DFT results

Calculations on AlInNSb (11$\bar{2}$0) (No. 156) (3.9-Å-thick slab) with PBEsol yield a valence band maximum below the vacuum level of 5.14 eV. With PBE, we obtain for Si$_4$TiV (001) (No. 13) (11.5-Å-thick slab) (remark: doubtful: it includes the strain energy of another functional's geometry) a surface formation energy of 1.95 J m-2. With rSCAN, we obtain for a sheet of GeTiO3 (R-3) (2 layers) a valence band maximum below the vacuum level of 5.68 eV. Calculations on spinel zinc indate with r2SCAN yield a calculated density of 6.708 g/cc, a mean nearest-neighbor separation of 2.069 Å, an a-axis lattice constant of 8.925 Å and an average distance between Zn and its 4 nearest neighbours of 2.025 Å. With r2SCAN, we obtain for a neutral Se vacancy in La2O2Se (P-3m1) (30-atom cell, from the pure elements) (remark: doubtful: it includes the strain energy of another functional's geometry) an E$_f$ of 4.96 eV. Calculations on CN$_2$Nb$_2$Ti (No. 164) with vdW-DF-cx yield a N(E) within ~0.4 eV of E$_F$ of 0.428 states/eV per atom. With LDA, we obtain for ZrMoTe4 (P21/m) (remark: doubtful: it includes the strain energy of another functional's geometry) a formation energy of -0.50 eV/atom. Calculations on a neutral Zn-on-Mg antisite in MgZn3O4 (Pm-3m) (32-atom cell, from the pure elements) with MACE-MPA-0 (machine-learned potential) yield an E$_f$ of 2.90 eV. Calculations on GaNi$_3$Zn$_2$ (110) (No. 123) (7.9-Å-thick slab) with r2SCAN yield an E$_{vac}$ − E$_F$ of 4.72 eV. With r2SCAN, we obtain for a neutral Pd vacancy in PdTeSe (P3m1) (27-atom cell, from the pure elements) (remark: doubtful: it includes the strain energy of another functional's geometry) an E$_f$ of 1.54 eV. Calculations on a neutral O interstitial in nickelous oxide (No. 166) (simulation box of 28 atoms) with PW91 yield a net magnetic moment of the simulation cell (spin only) of 0.000 μ_B and a largest local magnetic moment (spin contribution) of 1.314 μ_B. Calculations on CHfNTi (No. 166) with PBE yield a N(E) within ~0.4 eV of E$_F$ of 0.309 states/eV per atom. With GFN1-xTB (tight binding), we obtain for W2SnMoS8 (Pmm2) a volume per atom of 17.6 Å^3/atom. With PET-OMat-S (machine-learned potential), we obtain for a sheet of Al2GaSe2S an alloy formation energy referenced to the corresponding Ga$_3$Se$_2$S and Al$_3$Se$_2$S sheets of -10.89 meV per atom. Calculations on a neutral Cu interstitial in Cs2SiF6 (Fm-3m) (36-atom cell) with PBE+D3(BJ) yield a net magnetic moment of the simulation cell (spin only) of 1 μ_B and a largest local magnetic moment (spin contribution) of 0.323 μ_B. Calculations on AlAs$_4$Ga$_4$Sb (No. 8) with PBE+D3(BJ) (remark: doubtful: it includes the strain energy of another functional's geometry) yield a formation energy of -0.27 eV/atom.